Ba2CoN2, thin film exposing the (001) face, ≈13-Å-thick layer, indices in the ordered crystal's lattice basis
functional: HSE06
remark: doubtful
electron affinity: 0.90 eV

(0 0 1) alpha-cristobalite silica surface (#92), d_slab = 7.0 Å
functional: r2SCAN
electron affinity: 4.11 eV
experiment: SiO2 (amorphous): electron affinity = 0.9 eV (298 K)

(1 1 1) Cs2ThCl6 surface (#225), d_slab = 12.3 Å
functional: PBEsol
electron affinity: 2.17 eV

(1 0 0) Pb3Sn2SeTe4 surface (#44), d_slab = 8.9 Å
functional: r²SCAN+rVV10
electron affinity: 3.83 eV